Within r²SCAN, orthorhombic YScRh (Pnma) is found to have an average Bader volume of Y of 17.5 Å3, an average Bader volume of Sc of 12.9 Å3 and an average Bader volume of Rh of 36.0 Å3. orthorhombic Fr2Pd3Te4 (Fmmm) was studied in r²SCAN+rVV10, where its average Bader volume of Fr equals 42.0 Å3, its average Bader volume of Pd equals 22.5 Å3 and its average Bader volume of Te equals 37.8 Å3. Within r²SCAN, Pd3Pt2Zn3 (Immm) is found to have an average Bader volume of Pd of 16.1 Å3, an average Bader volume of Pt of 16.9 Å3 and an average Bader volume of Zn of 11.0 Å3. Within r²SCAN+U, monoclinic MgZn4Co6O16 (Cm) is found to have an average Bader volume of Mg of 4.8 Å3, an average Bader volume of Zn of 9.6 Å3, an average Bader volume of Co of 7.0 Å3 and an average Bader volume of O of 11.2 Å3.